Computed values

Mg₂SiO₄ (Fd-3m) was studied in GLLB-SC, where its calculated min. direct gap equals 8.445 eV. Experiment gives Mg2SiO4 (forsterite, Pnma) an optical gap of 7.5 eV (single crystal, onset of absorption, possibly excitonic, band gap may be higher, optical transmission).